* OsSbS in P2_1/c: r2SCAN+rVV10 ΔHf -0.3 eV atom⁻¹
* DyTcFe in Imma, (011) surface: r²SCAN E_surf 1.7 J/m^2